Simulation summary

With r2SCAN, we obtain for a vanadium substitutional on Si in HP3-SiS2 (1 out of 8) a net spin magnetic moment per cell of 1 Bohr magnetons and a largest single-site spin moment (m_max) of 0.982 Bohr magnetons.
Calculations on a neutral La interstitial in Na2LaYSe4 (P2/m) (32-atom cell) with N12 (remark: doubtful: the moment doesn't fit the electron count, so bands are partly filled on this k-mesh) yield a net spin magnetic moment per cell of 0.649 Bohr magnetons and a largest single-site spin moment (m_max) of 0.083 Bohr magnetons.